compound	case	theory	remark	length of the new silicon–fluorine bond in the reaction product [Å]	length of the new oxygen–hydrogen bond in the reaction product [Å]
amorphous SiO2 with 1.4 free OH per nm²	etch step (*O)2SiF2 + HF(g) + HF(g) → (*O)SiF3 + *OH + HF(g) (HF breaking the Si-O back bond, with a second HF as the proton's relay; once the site has reacted with 1 HF), at the Si that starts bonded to F at 1.58, F at 1.58, O at 1.59 and O at 1.61 Å, whose 1.59 Å bond breaks, 1.45 nm² cell	r2SCAN+rVV10	one patch of a glass that a learned potential made; one site of one small amorphous model; other bonds change too; the product has a lower form; the surface is metastable, as it has a lower form	1.58	0.96